[LDA] ZrSn₂O₆ (space group P-31m) (remark: doubtful): hole mass (harmonic mean over directions) = 1.205 m_e
[HSE] Y₃Zn₂Ga (space group P-3m1), +1.6% biaxial strain in the (0001) plane: density of states within about 0.2 eV of the Fermi level = 0.606 states/eV per atom, energy relative to the unstrained cell = 5.774 meV/atom, mean in-plane stress, positive in tension = 2.345 GPa
[MACE-MPA-0 (machine-learned potential)] NaV2S2O (space group P4/mmm): volume = 18 Å³ per atom
[PET-OMAD-S (machine-learned potential)] Li₄TiS₄ (space group I-42m): volume = 20 Å³ per atom
[GGA-PBEsol] Hf₅RhRu₄ (space group P4/mmm), +1% biaxial strain in the (001) plane (remark: doubtful): density of states within about 0.2 eV of the Fermi level = 0.383 states/eV per atom
[MS2] HfZr₂NbS₈ (space group C222) (remark: doubtful: it includes the strain energy of another functional's geometry): formation energy = -1.4 eV per atom
[rSCAN] Ni (space group Pm-3n): magnetic moment = 0.7 μB per atom; vs observed: Ni (Fm-3m): saturation moment per atom 0.604 μB (extrapolated to 0 K)
[HSEsol] ZrTi₂GeO₈ (space group Cm), at 2.5 GPa: computed band gap = 4.0 eV